Simulation summary

Formula & Space group & Theory & Result \\
\hline
Fe$_2$AlSi & No. 225 & DFT-r2SCAN & imaginary part of the dielectric constant due to interband transitions at 3 eV 12; imaginary part of the dielectric constant due to interband transitions at 5 eV 7.3 \\
Ca$_2$IrGa$_6$ & No. 12 & DFT-r2SCAN & imaginary part of the dielectric constant due to interband transitions at 0.5 eV 36; imaginary part of the dielectric constant due to interband transitions at 0.75 eV 32; imaginary part of the dielectric constant due to interband transitions at 1 eV 39; imaginary part of the dielectric constant due to interband transitions at 1.25 eV 40; imaginary part of the dielectric constant due to interband transitions at 1.5 eV 33; imaginary part of the dielectric constant due to interband transitions at 2 eV 28 \\
SrAg$_5$Ge$_2$ & No. 71 & DFT-r2SCAN & imaginary part of the dielectric constant due to interband transitions at 0.5 eV 38; imaginary part of the dielectric constant due to interband transitions at 0.75 eV 26; imaginary part of the dielectric constant due to interband transitions at 1 eV 25; imaginary part of the dielectric constant due to interband transitions at 1.25 eV 24; imaginary part of the dielectric constant due to interband transitions at 1.5 eV 16; imaginary part of the dielectric constant due to interband transitions at 2 eV 12 \\
SrIrSn & C2/m & DFT-r2SCAN & imaginary part of the dielectric constant due to interband transitions at 3 eV 9.0; imaginary part of the dielectric constant due to interband transitions at 5 eV 6.8 \\
HfNbSi & No. 139 & DFT-r2SCAN & imaginary part of the dielectric constant due to interband transitions at 0.5 eV 41; imaginary part of the dielectric constant due to interband transitions at 0.75 eV 34; imaginary part of the dielectric constant due to interband transitions at 1 eV 34; imaginary part of the dielectric constant due to interband transitions at 1.25 eV 30; imaginary part of the dielectric constant due to interband transitions at 1.5 eV 28; imaginary part of the dielectric constant due to interband transitions at 2 eV 24 \\
Mg$_2$Zr & No. 12 & DFT-r2SCAN & imaginary part of the dielectric constant due to interband transitions at 3 eV 16; imaginary part of the dielectric constant due to interband transitions at 5 eV 3.8 \\
ordered Hf$_{0.75}$Ti$_{0.25}$N & No. 166 & DFT-r2SCAN & imaginary part of the dielectric constant due to interband transitions at 0.5 eV 100; imaginary part of the dielectric constant due to interband transitions at 0.75 eV 26; imaginary part of the dielectric constant due to interband transitions at 1 eV 10; imaginary part of the dielectric constant due to interband transitions at 1.25 eV 5.5; imaginary part of the dielectric constant due to interband transitions at 1.5 eV 3.6; imaginary part of the dielectric constant due to interband transitions at 2 eV 1.9 \\
TiNb$_3$Al$_4$ & No. 31 & DFT-r2SCAN & imaginary part of the dielectric constant due to interband transitions at 3 eV 19; imaginary part of the dielectric constant due to interband transitions at 5 eV 9.9 \\
Mg$_4$Zn$_2$Ga$_5$ & No. 10 & DFT-r2SCAN & imaginary part of the dielectric constant due to interband transitions at 3 eV 9.0; imaginary part of the dielectric constant due to interband transitions at 5 eV 2.3 \\
Hf$_2$CrAl & No. 123 & DFT-r2SCAN & imaginary part of the dielectric constant due to interband transitions at 0.5 eV 22; imaginary part of the dielectric constant due to interband transitions at 0.75 eV 17; imaginary part of the dielectric constant due to interband transitions at 1 eV 16; imaginary part of the dielectric constant due to interband transitions at 1.25 eV 20; imaginary part of the dielectric constant due to interband transitions at 1.5 eV 22; imaginary part of the dielectric constant due to interband transitions at 2 eV 25 \\
Ti3RhN & Cmcm & DFT-r2SCAN & imaginary part of the dielectric constant due to interband transitions at 0.5 eV 63; imaginary part of the dielectric constant due to interband transitions at 0.75 eV 57; imaginary part of the dielectric constant due to interband transitions at 1 eV 45; imaginary part of the dielectric constant due to interband transitions at 1.25 eV 40; imaginary part of the dielectric constant due to interband transitions at 1.5 eV 29; imaginary part of the dielectric constant due to interband transitions at 2 eV 24 \\
KPt$_4$B$_4$ & No. 87 & DFT-r2SCAN & imaginary part of the dielectric constant due to interband transitions at 0.5 eV 42; imaginary part of the dielectric constant due to interband transitions at 0.75 eV 37; imaginary part of the dielectric constant due to interband transitions at 1 eV 27; imaginary part of the dielectric constant due to interband transitions at 1.25 eV 22; imaginary part of the dielectric constant due to interband transitions at 1.5 eV 22; imaginary part of the dielectric constant due to interband transitions at 2 eV 13 \\